DFT results

Task: estimate the SevenNet-0 (machine-learned potential) result for ordered Hf0.5Ti0.5IrNi2Ge2 (I4mm, #107) (remark: doubtful: the cell and its end members may not have kept one structure).
Answer: energy relative to the composition-weighted average of TiIrNi2Ge2 and HfIrNi2Ge2 in their P4mm forms 2.789 meV per atom